Ga4TeSe2S [P3m1]; PBE+D3(BJ); density 4.941 g/cc; average nearest-neighbour interatomic distance 2.467 Å; lattice parameter along the a axis 3.809 Å; cell parameter along the c axis 15.96 Å; mean Ga-site bond distance (CN = 4) 2.485 Å
NbTi3O8 [P63mc]; DFT (PBEsol); density 4.351 g/cc; average nearest-neighbour interatomic distance 1.951 Å; lattice parameter along the a axis 5.896 Å; cell parameter along the c axis 9.242 Å; minimum distance from Nb to any other atom 1.957 Å
HfGeSiO6 [P2]; DFT (PBEsol); density 3.844 g/cc; average nearest-neighbour interatomic distance 1.695 Å; lattice parameter along the a axis 5.327 Å; unit-cell edge length b 6.098 Å; cell parameter along the c axis 5.616 Å; cell angle beta (conventional cell) 117.3 degrees
W2GeSiO8 [Cmm2]; DFT (PBEsol); density 8.404 g/cc; average nearest-neighbour interatomic distance 1.851 Å; lattice parameter along the a axis 6.190 Å; unit-cell edge length b 6.207 Å; cell parameter along the c axis 6.134 Å; mean W-site bond distance (CN = 6) 2.012 Å
Co2Si [P6_3/mmc]; DFT (PBE); density 7.576 g/cc; average nearest-neighbour interatomic distance 2.311 Å; lattice parameter along the a axis 3.887 Å; cell parameter along the c axis 4.889 Å; avg. 1NN shell distance (Co site) 2.488 Å; vs expt.: Co2Si (C37, Pnma): density 7.28 g/cm³
Al2GaAs3 [P3m1]; DFT (PBEsol); density 4.222 g/cc; average nearest-neighbour interatomic distance 2.454 Å; lattice parameter along the a axis 4.002 Å; cell parameter along the c axis 19.76 Å; mean Al-site bond distance (CN = 4) 2.458 Å
ordered Ba0.5Sr0.5Mg2Sb2 [P-3m1]; DFT (PBE); density 4.210 g/cc; average nearest-neighbour interatomic distance 3.020 Å; lattice parameter along the a axis 4.785 Å; cell parameter along the c axis 16.10 Å; mean Sb-site bond distance (CN = 4) 2.910 Å
Bi2Pt [P-3m1], started as P-3m1; DFT (PBEsol); density 12.84 g/cc; average nearest-neighbour interatomic distance 2.760 Å; lattice parameter along the a axis 4.065 Å; cell parameter along the c axis 5.539 Å; minimum distance from Pt to any other atom 2.760 Å; vs expt.: Bi2Pt (pyrite, Pa-3): density 13.526 g/cm³ (298 K)
Fe4CaO8 [R-3m]; DFT (PBE); density 4.243 g/cc; average nearest-neighbour interatomic distance 1.954 Å; lattice parameter along the a axis 5.624 Å; cell parameter along the c axis 16.78 Å; mean Fe-site bond distance (CN = 6) 1.922 Å
TaTe2 [P63mc]; PBE+D3(BJ); density 9.525 g/cc; average nearest-neighbour interatomic distance 2.785 Å; lattice parameter along the a axis 3.639 Å; cell parameter along the c axis 26.52 Å; mean Te-site bond distance (CN = 3) 2.787 Å; vs expt.: TaTe2 (monoclinic, C2/m): density 9.4 g/cm³ (298 K)
ordered AlIn0.5Ga0.5Se3 [P-6m2]; DFT (PBEsol); density 4.916 g/cc; average nearest-neighbour interatomic distance 2.578 Å; lattice parameter along the a axis 4.162 Å; cell parameter along the c axis 16.04 Å; mean Al-site bond distance (CN = 6) 2.707 Å
AlGaNAs [Pmm2]; DFT (PBEsol); density 4.807 g/cc; average nearest-neighbour interatomic distance 2.092 Å; lattice parameter along the a axis 3.501 Å; unit-cell edge length b 3.626 Å; cell parameter along the c axis 5.052 Å; mean As-site bond distance (CN = 4) 2.378 Å